We ran DFT-r2SCAN on LaPd3 on Si(111) and found that its areal energy density of the interface is -0.15 J/m².
We ran r²SCAN+rVV10 on the W(100) [Pm3̄n]/KAlF₄(001) [P4/mbm] interface and found that its shortest interatomic distance across the interface is 2.83 Å and its interface dipole potential step ΔV is 2.26 eV.
We ran r²SCAN+rVV10 on the RhTe(101̄0) [P6₃/mmc]/MgSiAs₂(101) [I4̄2d] interface and found that its shortest interatomic distance across the interface is 2.50 Å and its interface dipole potential step ΔV is 0.52 eV.
When the TiSi₂(010) [Cmcm]/NbO₂(101) [I4₁/a] interface is calculated with r²SCAN+rVV10 (remark: this method failed a lab check: work of separation), the interface separation energy is 2.16 J/m².
We ran DFT-r2SCAN on amorphous Ta₀.₆La₀.₄O₂.₁ on a Si₃Ge substrate (remark: a learned potential made the glass; this method failed its lab check) and found that its density of the dielectric is 6.971 g cm⁻³ and its high-frequency dielectric constant of the insulator is 3.985.
When the HfIr₃(110) [Pm3̄m]/ZnIn₂Se₄(100) [I4̄] interface is calculated with r²SCAN+rVV10, the shortest interatomic distance across the interface is 2.45 Å and the interface dipole potential step ΔV is -0.37 eV.
When Sr₀.₅Pb₀.₅TiO₃/NaTaO₃, coherently strained to (001)-oriented KTaO₃ is calculated with a dielectric-dependent hybrid + spin-orbit coupling (remark: this method failed a lab check: barrier for electrons), the CBO (NaTaO₃ relative to Sr₀.₅Pb₀.₅TiO₃) is 0.371 eV.
When InAlAs₂(110) covered by ZrRuSi is calculated with r²SCAN with HSE06 band edges (remark: this method failed its lab check), the Schottky barrier height for electrons is 0.46 eV and the Schottky barrier height for holes is 0.90 eV.
When BP(110) covered by AuGa₂ is calculated with DFT-r2SCAN, the areal energy density of the interface is 1.44 J/m².
When VNi2Ga on GaAs(001) is calculated with r²SCAN with HSE06 band edges (remark: this method failed its lab check), the Schottky barrier height for electrons is 0.53 eV and the Schottky barrier height for holes is 0.69 eV.
We ran r²SCAN+rVV10 on Pm-3m Pd3Sn(111) on P21 Te2O5(001) and found that its shortest interatomic distance across the interface is 2.13 Å and its interface dipole potential step ΔV is -0.70 eV.
We ran r²SCAN+rVV10 with HSE06 band edges on Pd(100) [Fm3̄m] on a MgSiAs₂(110) [I4̄2d] substrate (remark: this method failed a lab check: a barrier's change between two metals on one substrate) and found that its Schottky barrier height for electrons is 0.67 eV and its Schottky barrier height for holes is 1.09 eV.
When ZnSnSb₂(110) [I4̄2d] on YPtSb(110) [F4̄3m] is calculated with r²SCAN+rVV10 with HSE06 band edges, the VBO (ZnSnSb₂ relative to YPtSb) is -0.42 eV and the CBO (ZnSnSb₂ relative to YPtSb) is -0.70 eV.
When Ga(010) in contact with ε-TaN-structured TaN(112̄0) is calculated with r²SCAN+rVV10, the work of interfacial separation per unit area is 1.28 J/m², the W_adh (upper limit 2 × metal surface energy) is 1.28 J/m², the equilibrium contact angle is 92 deg and the interfacial separation is 1.90 Å.
We ran r²SCAN+rVV10 with HSE06 band edges on Pnma PtSi(101) on C2/c VS4(11-1) (remark: this method failed a lab check: a barrier's change between two metals on one substrate) and found that its Schottky barrier height for electrons is 0.65 eV and its Schottky barrier height for holes is 0.91 eV.
When PtF₄(010) [Fdd2] on MoTe₂(0001) [P6₃/mmc] is calculated with r²SCAN+rVV10 with HSE06 band edges, the VBO (PtF₄ relative to MoTe₂) is -1.98 eV and the CBO (PtF₄ relative to MoTe₂) is 0.12 eV.